Calculated properties

| Compound | Case | Theory | Remark | Result |
|---|---|---|---|---|
| a-Si3N4 surface bearing 4.3 NH2 groups and 4.3 NH groups per nm² | HfCl4 adsorbed on a full inhibitor layer of HCOOH (bound by HCOOH + NH2* → CHO2* + NH3; 4.3 per nm²), less one molecule per cell,, 1.16 nm² slab cell, gas phase at 10 Pa | transition-state theory on HSE06-D3(BJ)//r²SCAN+rVV10 | not checked against measurements; one patch of a glass that a learned potential made; the slab has a lower form; with estimated vibrations | log10 of the equilibrium fractional coverage by the intact molecule, ignoring reactions (250 °C) 0.0 |
| single gas-phase pair of neutral Cl and Sr atoms | b = 0 trajectory on the lowest electronic state found, as a function of relative translational energy | scalar-relativistic ωB97M-V | not checked against measurements | distance of closest approach (at 1 eV) 1.890 Å; distance of closest approach (at 3 eV) 1.814 Å; distance of closest approach (at 10 eV) 1.637 Å; distance of closest approach (at 30 eV) 1.384 Å; distance of closest approach (at 100 eV) 1.066 Å; distance of closest approach (at 300 eV) 0.794 Å |
| thermal ALD of rhodium on Rh(111) with [RhCl(CO)2]2 as the precursor and H2O as the co-reactant | doses: 10 Pa for 2 s then 100 Pa for 10 s, with 5 s purges | a mean-field microkinetic model on r²SCAN+rVV10//rev-vdW-DF2 (worse than guessing on published processes) | this model missed its lab check; the model has no sink for the precursor's carbon, so any that stays limits growth; the slab's lower magnetic state isn't used; unlimited, CVD-like growth from an endless supply of gas; growth may be false, as it's under a layer whose volatility is assumed | net Rh growth per cycle (300 °C) 0.53 atoms/nm² |
| reaction of the NH2O⁻ anion with SiF3–OSiH3 (model compound for SiO2) that cleaves the Si–O linkage in water | 3 additional explicit water molecules, 1 M etchant, associative mechanism | LC-ωPBE-D3(BJ)/SMD//B3LYP-D4 | this method missed its lab check; the change with temperature is unreliable | log10 of the Eyring rate per bond in s⁻¹ (80 °C, 1 mol/L of etchant) 4.2 |
| monoclinic HfO2(010) between TiN(001) electrodes with 7.5 more O per nm² | Hf atom (bonded to 1 F at 2.02 Å and 5 O at 2.02 to 2.19 Å; bonded to the added F; 3.1 Å into the monoclinic HfO2(010) from the electrode's outer plane) at F on O's site (1.6 Å into the monoclinic HfO2(010) from the electrode's outer plane) in a stack | r2SCAN | one small model of the interface | Bader charge of Hf (ground state) 2.73 e; gain of electrons on the atom with a core hole (in the bands within about 1 eV of the Fermi level) 0.24 |
| hexagonal close-packed Ru | substitutional silicon dopant | PBEsol | this method missed its lab check | change in formation energy at a hydrostatic volume change of -1.5% -31 meV; change in formation energy at a hydrostatic volume change of +1.5% 25 meV; change in formation energy at -2% biaxial strain in the (001) plane -124 meV; change in formation energy at +2% biaxial strain in the (001) plane 51 meV; change in formation energy at -1% strain under uniaxial stress along [100] -22 meV; change in formation energy at +1% strain under uniaxial stress along [100] 12 meV |
| bare Ta(110) | ordered monolayer of the thiol C2H6S (R-SH → RS* + ½ H2, R = ethyl), 5.21 molecules per nm², 2 per cell | r²SCAN+rVV10 on rev-vdW-DF2 geometries | this kind of calculation missed its lab check; such changes were mostly too negative | change in work function on coating -2.70 eV |
| single gas-phase pair of neutral O and Y atoms | lowest electronic state found, interaction energy divided by the bare nuclear Coulomb repulsion | scalar-relativistic r²SCAN | not checked against measurements | screening function (1 Å apart) 0.00857; screening function (1.1 Å apart) 0.00488; screening function (1.2 Å apart) 0.00235; screening function (1.3 Å apart) 0.000543; screening function (1.4 Å apart) -0.000772; screening function (1.5 Å apart) -0.00172 |
| α-Al2O3 | complex of magnesium incorporated on the aluminum sublattice and fluorine incorporated on the oxygen sublattice, q = 0 | r2SCAN | such values missed their lab check | initial-state O 1s binding-energy shift from the perfect crystal (one atom 3.0 Å from the defect's centre, the lower in value of 2 sorts there) -0.53 eV; initial-state O 1s binding-energy shift from the perfect crystal (one atom 3.0 Å from the defect's centre, the higher in value of 2 sorts there) 0.16 eV; initial-state O 1s binding-energy shift from the perfect crystal (one atom 3.3 Å from the defect's centre) 0.27 eV; initial-state O 1s binding-energy shift from the perfect crystal (one atom 3.4 Å from the defect's centre) 0.22 eV |
| short-circuited Ti/wz-Al0.67Sc0.33N/Ti heterostructure with all layers (0001)-oriented | 8 cation layers thick, ordered alloy with zigzag minority-cation chains, hcp Ti strained to match the film, single domain | RPBE on r²SCAN+rVV10 geometries | the same calculation in r2SCAN+rVV10 missed its lab check; an electrode reconstructed; an interface reacted; includes any change in the interface's bonding | change in the electron barrier on polarization switching (pointing away from the electrode minus toward it) -0.22 eV |
| Si-I | substitutional vanadium dopant, each chemical potential set to the energy per atom of the pure element | rev-vdW-DF2 with HSE06 band edges | not checked against measurements | formation energy with Fermi level in mid gap 2.81 eV; most stable charge with Fermi level in mid gap -1 e |
| aqueous cleavage of the Si-Si bond of Si(SiH3)(PH2)(OH)-SiH3 (a cluster model of silicon with phosphorus) by HF2⁻ | 3 additional explicit water molecules, 1 M etchant, associative mechanism | ωB97M-V/SMD//B3LYP-D4 | this method missed its lab check | gas-phase electronic part of the Gibbs energy barrier at 25 °C -74.7 kJ/mol; continuum solvation part of the Gibbs energy barrier at 25 °C 87.8 kJ/mol; zero-point part of the Gibbs energy barrier at 25 °C 5.8 kJ/mol; thermal enthalpy part of the Gibbs energy barrier at 25 °C 0.1 kJ/mol; entropic (-TΔS) part of the Gibbs energy barrier at 25 °C 53.2 kJ/mol |